Simulation summary

When SbTe (P3̄m1) is calculated with vdW-DF-cx, the mass density is 6.58 g cm⁻³, the energy relative to competing phases is 1 meV/atom and the density of states at the Fermi level is 0.02 per eV per atom.

When AuIn3O6 (C2/m) is calculated with r²SCAN+rVV10, the mass density is 7.50 g cm⁻³, the energy relative to competing phases is 309 meV/atom and the E_coh is 4.06 eV atom⁻¹.

We ran r²SCAN+rVV10 on alpha-zinc diphosphide (P4₃2₁2) and found that its mass density is 3.62 g cm⁻³, its energy relative to competing phases is -107 meV/atom and its E_coh is 3.24 eV atom⁻¹. In experiments on it, the density is 3.51 g/cm³ (tetragonal).

We ran r²SCAN+rVV10 on monoclinic gallium sesquisulfide and found that its mass density is 3.65 g cm⁻³, its energy relative to competing phases is -36 meV/atom and its E_coh is 3.87 eV atom⁻¹. In experiments on it, the density is 3.7 g/cm³ (monoclinic, 298 K) and the cohesive energy is 3.92 eV per atom (heats of formation).

When yttrium orthophosphate (P2₁/c) is calculated with r2SCAN, the mass density is 4.49 g cm⁻³, the energy relative to competing phases is 37 meV/atom and the E_coh is 6.39 eV atom⁻¹. Measurements on YPO4 (xenotime, I41/amd) find a density of 4.307 g/cm³ (298 K).

We ran r2SCAN on the gallium aluminum phosphide GaAl₂P₃ (Cc) and found that its mass density is 2.93 g cm⁻³, its energy relative to competing phases is 3 meV/atom and its E_coh is 4.04 eV atom⁻¹.

We ran r2SCAN on Bi₃NdO₄Cl₄ (Pmm2) and found that its mass density is 7.12 g cm⁻³ and its energy relative to competing phases is -8 meV/atom.

When Cu₂CaSiTeSe₃ (Cm) is calculated with r2SCAN, the mass density is 4.83 g cm⁻³, the energy relative to competing phases is 82 meV/atom and the E_coh is 3.77 eV atom⁻¹.